Calculated properties

When the (010) face of Ba$_{3}$Bi$_{2}$Se$_{6}$ in C2/m (Ba$_{3}$Bi$_{2}$Se$_{6}$ termination above Ba$_{3}$Bi$_{2}$Se$_{6}$, from the bulk band edges) is calculated with r²SCAN+rVV10, the ionization energy is 4.73 eV.

We ran DFT-HSE06 on P$_{\mathrm{i}}$ diffusion in AlAs (aluminum arsenide) in F$\bar{4}$3m (zinc-blende, charge state -1) and found that its migration barrier (in all three dimensions) is 1.04 eV.

We ran r²SCAN with HSE06 band edges on silicon substituting for aluminum in YAlO$_{3}$ (yttrium orthoaluminate) in Pnma and found that its emission width at 300 K (hole capture at charge -3) is 0.69 eV.

When the (001) surface of Ba9In4N in I4/m (ending in Ba9In4N over Ba9In4N) is calculated with DFT-r2SCAN, the outer atoms move out from slab middle (In) is -0.20 Å and the outer atoms move out from slab middle (N) is -0.26 Å.